Calculated properties

Fd-3m LaPt2(100) on I41/amd TiO2(112) by r²SCAN+rVV10 with HSE06 band edges (remark: this method failed a lab check: a barrier's change between two metals on one substrate) => barrier height Φ_Bn 0.164 eV, barrier height Φ_Bp 3.43 eV
Amm2 BaTiO3(010) on Pm-3m SrTiO3(110), fit 2 by r²SCAN+rVV10 with HSE06 band edges => valence band offset of BaTiO3 with respect to SrTiO3 -0.0876 eV, conduction band offset of BaTiO3 with respect to SrTiO3 0.0923 eV; vs experiment: the interface of SrTiO3 with BaTiO3: valence band offset = 0 eV (in size)
tetragonal MoO2(100)/monoclinic Sc2Si2O7(110) interface by r²SCAN+rVV10 (remark: this method failed a lab check: work of separation) => work of separation W_sep 1.03 J m⁻²
tetragonal B2AsP (I-42d) by r²SCAN+rVV10 => shear elastic modulus 155 GPa, E 351 GPa
trigonal Ge2Sb2Te5(0001)/tetragonal SrHBr(001) junction by r²SCAN+rVV10 with HSE06 band edges => valence band offset of Ge2Sb2Te5 with respect to SrHBr 2.53 eV, conduction band offset of Ge2Sb2Te5 with respect to SrHBr -1.91 eV
cubic Pt(100)/tetragonal TlAlF4(001) Schottky contact by r²SCAN+rVV10 with HSE06 band edges (remark: this method failed a lab check: a barrier's change between two metals on one substrate) => barrier height Φ_Bn 2.91 eV, barrier height Φ_Bp 2.35 eV
orthorhombic Rh2Si (Pnma) by r2SCAN => average volume per atom 13.1 Å³/atom
bilayer with HfS2 on top of MoS2 by r²SCAN+rVV10 => interlayer binding energy 15.7 meV/Å², interlayer distance 3.37 Å, interfacial dipole 0.00933 eV
cubic LuPd(110)/SiO2(110) [I-42d] interface by r²SCAN+rVV10 => closest atomic contact across the interface 2.02 Å
rhombohedral TlBiS2(10-14)/tetragonal Mg2NF(001) interface by r²SCAN+rVV10 => work of separation W_sep 0.928 J m⁻², closest atomic contact across the interface 2.44 Å, interfacial dipole 0.666 eV
InxGa1−xAs (x = 0.375)/InxAl1−xAs (x = 0.375) heterojunction grown on InP(001) by HSE06 + SOC => conduction band offset of In0.375Al0.625As with respect to In0.375Ga0.625As 0.675 eV, valence band offset of In0.375Ga0.625As with respect to In0.375Al0.625As 0.335 eV, theoretical bandgap of In0.375Ga0.625As 0.602 eV, theoretical bandgap of In0.375Al0.625As 1.61 eV
tetragonal Ir3Si(101)/rhombohedral IrF3(01-12) Schottky contact by r²SCAN+rVV10 with HSE06 band edges (remark: this method failed a lab check: a barrier's change between two metals on one substrate) => barrier height Φ_Bn 2.45 eV, barrier height Φ_Bp 0.785 eV
RuAl(110) on YOF(0001) (rhombohedral oxyfluoride structure) by r²SCAN+rVV10 (remark: this method failed a lab check: a work of adhesion's change between two substrates) => work of separation W_sep 0.480 J m⁻², effective work of adhesion min(W_sep, 2γ_metal) 0.479 J m⁻², equilibrium contact angle 145 °
Ni(001) on LaAlO3(10−10) (rhombohedral perovskite structure) by r²SCAN+rVV10 => interfacial distance 1.49 Å
trigonal MgBe2N2(10-11)/cubic Ge(100) junction, coincidence cell 3 by r²SCAN+rVV10 with HSE06 band edges => valence band offset of MgBe2N2 with respect to Ge -1.05 eV, conduction band offset of MgBe2N2 with respect to Ge 3.71 eV
F-43m BP(110) on P2/c MgWO4(010) by r²SCAN+rVV10 => work of separation W_sep 0.313 J m⁻², closest atomic contact across the interface 1.48 Å, interfacial dipole 1.31 eV